| formula | space group | system | method | remark | result |
|---|---|---|---|---|---|
| iodine transfer from adsorbed SiI3N(C(CH3)(NCH3))(CH3) to the Co/Si-terminated CoSi(100) surface leaving adsorbed SiI2N(C(CH3)(NCH3))(CH3) | - | - | rev-vdW-DF2 | not checked against measurements; a lower, chelated state may have been missed | reaction energy at infinite separation of the adsorbed species -1.83 eV |
| Al | Fm-3m | under a constant hydrostatic pressure of 4 GPa, in tension along [100], other stresses relaxed, stress and strain counted from the hydrostatic state | r2SCAN meta-GGA | past the first instability in r2SCAN | effective elastic modulus of the slowest sound wave at tensile strain ε = 20% 5.7 GPa; effective elastic modulus of the slowest sound wave at tensile strain ε = 22.5% 1.6 GPa; effective elastic modulus of the slowest sound wave at tensile strain ε = 25% -1.4 GPa; effective elastic modulus of the slowest sound wave at tensile strain ε = 27.5% -4.4 GPa |
| orthorhombic nickel monosilicide | Pnma | Ru diffusion by exchange with a vacancy, substitutional on the Ni site, paired with a Ni vacancy, b < a < c setting | PBEsol on r2SCAN geometries | not checked against measurements; activation energies built on it missed their lab check | migration barrier Em (∥ [100]) 2.74 eV; upper-bound activation energy for migration in three dimensions 2.91 eV; highest saddle-point energy for solute jumps, relative to the most stable solute–vacancy pair 2.91 eV |
| hydroxylated monoclinic ZrO2(-111), with 4.5 bridging OH per nm² | - | HfCl4 adsorbed on a full inhibitor layer of butanethiol (bound by BuSH + OH* → C4H9S* + H2O; 3.0 per nm²), less one molecule per cell,, 1.33 nm² cell | transition-state theory on HSE06-D3(BJ)//r2SCAN+rVV10 | not checked against measurements; with estimated vibrations | Arrhenius parameter Ea of molecular desorption at 250 °C 3.08 eV; 150 °C rate constant for desorption as the intact molecule, as log10(k/s⁻¹) -19.4; 250 °C rate constant for desorption as the intact molecule, as log10(k/s⁻¹) -12.4; 350 °C rate constant for desorption as the intact molecule, as log10(k/s⁻¹) -7.6 |
| aluminum-doped Hf0.5Zr0.5O2 in the polar Pca2_1 phase, Al on 6.25% of cation sites with compensating V_O on 1.56% of O sites | - | film orientation (111), -2% biaxial strain, Hf15Zr15Al2O63 simulation cell, one quasi-random structure | HSE06 on r2SCAN+rVV10 geometries | not checked against measurements; the polar phase is strongly distorted | calculated bandgap (counting any defect levels) 5.26 eV |
| clean (111) surface of palladium | - | etch step CHF3(g) → CHF2 (on 1 Pd) + F (on 3 Pd) (CHF3 breaking its C-F bond), 1.05 nm² surface cell | transition-state theory on rev-vdW-DF2//r2SCAN+rVV10 | not checked against measurements; its electronic state is in doubt | log10(rate/s⁻¹) per free site, from the gas at 1 Torr and 25 °C -26.0; log10(rate/s⁻¹) per free site, from the gas at 1 Torr and 250 °C -13.6; log10(rate/s⁻¹) per free site, from the gas at 1 Torr and 600 °C -6.7; base-10 logarithm of the forward rate constant in s⁻¹ at 25 °C, with the adsorbed state as the initial state -18.3; base-10 logarithm of the forward rate constant in s⁻¹ at 250 °C, with the adsorbed state as the initial state -5.1 |
| orthorhombic ordered Hf0.5Zr0.5O2 | Cmmm | substitutional Ge on the Zr site (Ge_Zr) | r2SCAN meta-GGA | - | number of unpaired electrons (q = +1) 1; number of unpaired electrons (q = 0) 0.0; number of unpaired electrons (q = -2) 0.0 |
| amorphous InGaZnO4 with 6.9 OH per nm² | - | etch step HBr(g) → Br (held as an anion, near the surface but with no covalent bond to it) + H (on 1 O) (HBr splitting its H-Br bond, starting over Ga and O), 1.16 nm² cell | r2SCAN+rVV10 | not checked against measurements; no saddle was found; one patch of a glass that a learned potential made; the surface is metastable, as it has a lower form | transition-state energy relative to the initial state of the path 0.00 eV |
| reactant complex (RC) for Al(CH3)3 + SiCl(OSiH3)3 → Al(CH3)2Cl + Si(CH3)(OSiH3)3 in the gas phase | - | singlet; second reactant: a molecular model of a chloride; surface modeled: silica | PW6B95-D3(BJ)//ωB97X-D3(BJ) | not checked against measurements | enthalpy minus the summed enthalpies of the isolated reactants, all at 298 K -59.2 kJ/mol |
| clean cobalt (0001) surface | - | 3-hexyne adsorbed, 0.84 nm² supercell | transition-state theory on optB88-vdW//r2SCAN+rVV10 | not checked against measurements | Arrhenius parameter Ea of molecular desorption at 250 °C 2.78 eV; 150 °C rate constant for desorption as the intact molecule, as log10(k/s⁻¹) -14.3; 250 °C rate constant for desorption as the intact molecule, as log10(k/s⁻¹) -8.0; 350 °C rate constant for desorption as the intact molecule, as log10(k/s⁻¹) -3.7; 450 °C rate constant for desorption as the intact molecule, as log10(k/s⁻¹) -0.6 |
| rock-salt TiC | Fm-3m | N migration by the interstitial mechanism, path: the lowest for long-range travel | r2SCAN meta-GGA | a rival form or path lies close; not checked against measurements | ΔP_min, lowest principal value of the transition-state elastic dipole tensor less the orientational average of the ground-state one (P > 0 for expansion) -5.3 eV; middle principal value of the elastic dipole difference between the transition state and the orientational average of the ground state, positive for expansion 4.6 eV; maximum eigenvalue of the elastic dipole difference P_saddle − ⟨Pgs⟩, with ⟨ ⟩ the average over orientations (positive = expansive) 11.3 eV |
| NH2/NH-terminated β-Si3N4(0001) with 6.0 NH2 nm⁻² and 6.0 NH nm⁻² | - | F atom (no bond to the surface; accepting 3 H bonds from N) of reacted ClF3 (split into ClF2 (with no bond to the surface) and F (on N)), adsorbate coverage of 0.67 per nm² | HSE06 ΔSCF on r2SCAN+rVV10 geometries | not checked against measurements; other products may be lower | F 1s CLS w.r.t. site-averaged Cl-bound F in ClF3(g) -5.77 eV |
| Σ33(225) symmetric tilt grain boundary with a [1-10] tilt axis in BCC Mo | - | - | DFT (PBEsol) | the same calculation in r2SCAN missed its lab check | excess energy of the grain boundary per unit area 1.716 J m-2 |
| monoclinic hafnia | - | substitutional Fe on the Hf site (Fe_Hf), total magnetic moment 6 μB for q = +2 and 5 μB for q = +1 | r2SCAN meta-GGA | the same atoms are lower as another defect; the spin is unsure; one charge would lose its carrier to a band; the host also self-traps holes; such energies were too low in their lab check | Franck-Condon photoionization energy for hole release from charge +2 0.43 eV |
| H3O⁺-mediated hydrolysis of the Si–C bond of the SiC or SiCO model cluster SiF3-CH2SiH3 in water | - | extra explicit waters: 3, etchant: 1 M, mechanism: associative | LC-ωPBE-D3(BJ)/SMD//B3LYP-D4 | this method missed its lab check; probably too high, as the hydronium must stay beside the bond | ΔG‡(25 °C, largest rise from reactants or any earlier minimum) 180.9 kJ/mol; log₁₀(k_TST/s⁻¹) per bond (25 °C, [etchant] = 1 M) -18.9 |
| polar orthorhombic (Pca21) Hf0.5Zr0.5O2 with Gd on 3.12% of the cation sites and F on 1.56% of the anion sites | - | zero external stress, one special quasi-random Zr16Hf15GdO63F cell, domain-wall-free switching with interchange of the spacer and polar layers | HSE06 on r2SCAN+rVV10 geometries | not checked against measurements; may be too low, as this method's own top may lie elsewhere; another path to the same state is lower | ΔEsw (switching barrier) 51.9 meV per formula unit |
| magnesia | - | F interstitial (F_i), at the global minimum of its migration energy profile | DFT (PBEsol) | not checked against measurements | elastic dipole P at charge -1, Fermi level at the valence band maximum, with Pij = P δij (positive for expansion of the host) 19.0 eV |
| beta-gallium(III) oxide | - | substitutional Ti on the Ga site (Ti_Ga), energetically preferred configuration in each charge state | r2SCAN meta-GGA | not checked against measurements | charge-state transition level (0/1+) referenced to the VBM 2.98 eV; pressure dependence of the (+1/0) level above EV, d(ET − EV)/dP 15 meV/GPa; pressure coefficient of the energy separation from the (+1/0) level up to the CBM 30 meV/GPa |
| single Ru adatom on N-covered Cu(100) (θ_N = 0.25 ML) | - | - | RPBE | the same calculation in r2SCAN+rVV10 missed its lab check on metal adatoms; the added element's arrangement is assumed | adatom adsorption energy E_ads (gas-phase atom as zero, negative if bound) -4.396 eV |
| Si(100)-(2×1), with one H on each dimer atom | - | etch step (*O)(*Si)(*SiH)SiH + H2O2(g) → (*Si)(*SiH)SiH(OH) + *OOH (H2O2 breaking the Si-O back bond; O inserted in one of its back bonds), 1.18 nm² cell | r2SCAN+rVV10 | its k-points omit Γ, so the gap may be too wide | energy of the highest occupied state of the initial slab, referenced to vacuum -5.34 eV; slab LUMO energy vs. vacuum before the reaction step -3.49 eV; E_HOMO of the reacted slab (E_vac = 0, any gas product removed) -4.96 eV; lowest unoccupied eigenvalue of the reacted slab, referenced to the vacuum level, with no gas-phase products present -3.10 eV |
| the gas-phase dissociative electron attachment e⁻ + AlMe(OMe)2 → Al(OMe)2⁻ + CH3 | - | - | r2SCAN-D4//ωB97X-D3(BJ) | not checked against measurements | thermochemical threshold at 0 K 1.99 eV |
| 4H-silicon carbide | - | Pd interstitial (Pd_i) | HSE06 hybrid DFT | a lower state may be missing; a further charge may be stable; a charge may not be stable; this method missed its lab check | most positive stable charge state 2 e |
| amorphous In-Ga-Zn oxide (In:Ga:Zn = 2:1:1) | - | In atom (neighbours O at 2.06, 2.16, 2.17 and 2.21 Å; H at 1.78 Å; nearest metal Zn at 3.09 Å; 1.78 Å from the defect) at interstitial H (charge -1; as H on metal; nearest metals In at 1.8 Å, In at 2.3 Å, Zn at 2.4 Å, Zn at 3.0 Å and Zn at 3.1 Å) | HSE06 ΔSCF on r2SCAN geometries | not checked against measurements; a learned potential made the glass; usually not the lowest form at this charge; without the cell's charged background, about 0.2 eV higher per unit of positive charge | In 3d BE shift vs. mean In BE of the defect-free film -0.07 eV |
| formation of RuO* and chd* from RuO(chd)* on the Ru(0001) facet | - | chd: 1,3-cyclohexadiene | harmonic transition-state theory on r2SCAN+rVV10//rev-vdW-DF2 | the same calculation in rev-vdW-DF2 missed its lab check on barriers; the barrier may be far too high, as the path may not begin at the reactant's lowest pose; only an estimate, as no saddle converged | base-10 logarithm of the forward reaction rate constant in s⁻¹ at 200 °C -3.7; base-10 logarithm of the forward reaction rate constant in s⁻¹ at 300 °C -0.6; base-10 logarithm of the forward reaction rate constant in s⁻¹ at 400 °C 1.6; log10 of the reverse rate coefficient in s⁻¹ per surface site at 300 °C, for unit coverages of the reacting species 0.3 |